Simulation summary

Calculations on N-site S (S_N) in beta-silicon nitride in P63/m, No. 176 (charge -3, on the N site with 3 Si at 1.73 to 1.74 Å, atom: N with 3 Si at 1.70 to 1.98 Å, 2.9 Å from the defect) with HSE06 ΔSCF on r²SCAN geometries (remark: such values missed their lab check) yield a nitrogen 1s core-electron binding energy minus its value at the same site in the defect-free lattice of -2.54 eV and a N 1s core-level binding energy shift relative to the average over N sites in the perfect crystal of -2.44 eV.
Calculations on an N atom (bonded to 2 C and Mo; N-C 1.46 Å, N-Mo 1.96 Å) of intact adsorbed Mo(NMe2)4 on O(2×2)/Ru(0001) surface with hcp-site O at 1/4 ML coverage (adsorbed at a surface density of 0.99 × 10¹⁴ per cm²) with PBEsol ΔSCF on r²SCAN+rVV10 geometries (remark: not checked against measurements; partly dissociated, with a bond stretched by over 18%) yield a core-level N 1s binding-energy shift (relative to N bonded to 2 C and Mo in gaseous Mo(NMe2)4, after adding the adsorbate-free surface's work function) of 0.37 eV.
With PBEsol ΔSCF on r²SCAN+rVV10 geometries, we obtain for an N atom (in a molecule with no bond to the surface; bonded to 2 C and Si) of intact adsorbed SiH(NMe2)3 on amorphous SiO2 surface at a coverage of 4.1 OH per nm² (adsorbed at a surface density of 0.69 × 10¹⁴ per cm²) (remark: not checked against measurements; one small patch, and a learned potential made the glass; the surface is metastable, as it has a lower form) a N 1s core-level shift relative to N bonded to 2 C and Si in gas-phase SiH(NMe2)3 of 0.18 eV.
With r²SCAN ΔSCF on r²SCAN+rVV10 geometries, we obtain for an N atom (in C9H17HfN2O3; bonded to 2 C and Hf, and to Hf of the surface; one of 2 alike) of the adsorbed product of the step O-Hf(C5H5)(NMe2)2* + O3 → O-Hf(NMe2)2(C5H5O3)* (earlier: HfCp(NMe2)3 binds at O-H and loses NMe2 as HNMe2) on surface-hydroxylated m-HfO2(-111) (2.3 OH_t and 2.3 OH_br per nm²) (adsorbed at a surface density of 0.76 × 10¹⁴ per cm²) (remark: not checked against measurements; the product may have lower forms) a N 1s binding energy shift vs. N bound to 2 C and Hf in HfCp(NMe2)3 vapor of 0.07 eV, an initial-state contribution to ΔEB(N 1s), referenced to the N site with one Hf and 2 C neighbors in Hf(C5H5)(NMe2)3(g) of 1.10 eV and a N 1s binding energy shift due to final-state effects (reference: N attached to 2 C and one Hf in an isolated CpHf(NMe2)3 molecule) of -1.03 eV.